Rh (fcc) sigma-3 (112)[11̄0] symmetric tilt grain boundary containing Mn, most energetically favourable site, 1 impurity atom per 0.71 nm²
functional: r2SCAN
shortest Mn-Rh distance from the solute: 2.65 Å
Bader charge of the Mn solute: 0.90 e
Hirshfeld magnetic moment of the Mn solute: 3.65 μB
Voronoi volume of the Mn solute: 13.7 Å³